Q: What does r2SCAN give for an O atom (bonded to 2 In and 1 Ga at 1.85 to 2.14 Å) (the higher in coupling of 2 such) in amorphous InGaZnO4 (cooled at 270 K/ps) (defect-free, quenched sample 5) (remark: such values missed their lab check; a learned potential made the glass)?
A: The C_Q(¹⁷O) is 5.22 MHz and the quadrupolar asymmetry parameter ηQ is 0.70.